{"formula": "1L-MoTe2 in contact with Mo (111)", "xc": "r2SCAN+rVV10", "work of separation without relaxation [J/m2]": 1.628, "interlayer distance [Å]": 2.129, "contact work function [eV]": 4.050, "vacuum level shift on adding the 2D layer [eV]": 0.187}
{"formula": "cubic PbS (111) deposited on rhombohedral Sb2Te2Se (0001)", "xc": "r2SCAN+rVV10", "work of interfacial separation [J/m2]": 0.29, "smallest cross-interface atomic separation [Å]": 3.61, "interface dipole (ID) [eV]": -0.09}
{"formula": "Eu on In2AsP(110)", "xc": "r²SCAN", "interface energy per unit area [J/m2]": -3.33}
{"formula": "CaIr electrode on Al2O3", "xc": "r²SCAN", "remark": "a learned potential made the glass; this method failed a lab check: effective work function on HfO₂", "metal gate effective work function [eV]": 3.342}
{"formula": "Ru2B3 contact to CdSe (000-1)", "xc": "r2SCAN with HSE06 band edges", "remark": "this method failed its lab check", "Schottky barrier to the conduction band [eV]": -0.06, "Schottky barrier to the valence band [eV]": 1.48}
{"formula": "orthorhombic ZrGe2 (010) deposited on tetragonal MoSi2 (110)", "xc": "r2SCAN+rVV10", "work of interfacial separation [J/m2]": 3.28, "smallest cross-interface atomic separation [Å]": 2.62, "work function difference (ZrGe2 minus MoSi2) [eV]": -0.54}
{"formula": "YSe contact to SiGe (110)", "xc": "r²SCAN", "interface energy per unit area [J/m2]": 0.39}
{"formula": "cubic ScAl3 (100) deposited on cubic MgS (100)", "xc": "r2SCAN+rVV10", "smallest cross-interface atomic separation [Å]": 2.68, "interface dipole (ID) [eV]": 0.58}
{"formula": "I4/mcm CuAl2(110) on Fd-3m C(100)", "xc": "r2SCAN+rVV10", "smallest cross-interface atomic separation [Å]": 1.95, "interface dipole (ID) [eV]": -1.25}
{"formula": "Sn contact to ZnSe (110)", "xc": "r²SCAN", "interface energy per unit area [J/m2]": 0.55}
{"formula": "MgCu2-type ZrW2 (111) deposited on monoclinic Nb2O5 (100)", "xc": "r2SCAN+rVV10", "smallest cross-interface atomic separation [Å]": 2.07, "interface dipole (ID) [eV]": -1.52}
{"formula": "Ni2In on ZnO(0001)", "xc": "r2SCAN with HSE06 band edges", "remark": "this method failed its lab check", "Schottky barrier to the conduction band [eV]": 0.25, "Schottky barrier to the valence band [eV]": 2.24}
{"formula": "substitutional Ga on the Si site at the ZrSi2(010)/Si(001) interface", "case": "1.69×10¹⁴ per cm²", "xc": "r²SCAN", "remark": "a lone dopant may differ; an idealized interface; this method failed its lab check", "electron Schottky barrier height [eV]": 0.28, "barrier height for hole injection from the contact [eV]": 0.50}
{"formula": "film of cubic ZnSe2 (110) on rhombohedral RbHoO2 (0001)", "xc": "r2SCAN+rVV10 with HSE06 band edges", "remark": "4f levels left out", "valence band offset of ZnSe2 with respect to RbHoO2 [eV]": 0.48, "conduction band offset of ZnSe2 with respect to RbHoO2 [eV]": -2.93}
{"formula": "P21/c NdSe2(100) on Fm-3m PrN(100)", "xc": "r2SCAN+rVV10 with HSE06 band edges", "remark": "4f levels left out", "valence band offset of NdSe2 with respect to PrN [eV]": -0.23, "conduction band offset of NdSe2 with respect to PrN [eV]": -0.20}
{"formula": "sulvanite-type Cu3TaTe4 (110) deposited on cubic Y3Al5O12 (110)", "xc": "r2SCAN+rVV10", "smallest cross-interface atomic separation [Å]": 1.89}